compound	symmetry	case	method	remark	result
BaNi2Si	-	(100)-oriented film, ~10 Å thick, outermost Ba replaced by Ca	HSE06 hybrid DFT	-	workfunction 3.58 eV
Au7Ag5 (010) surface	C2/m	13.0 Å thin film	HSE06 hybrid DFT	doubtful: it includes the strain energy of another functional's geometry	surface energy σ 0.99 J/m^2
NiAl5	I4/mcm	neutral V_Ni defect, in the nickel-rich limit, using a cell of 48 atoms	TM	-	formation energy E_f 2.76 eV
Zr2RuPd (110) surface	P4/mmm	9.1 Å thin film	r2SCAN meta-GGA	-	workfunction 3.97 eV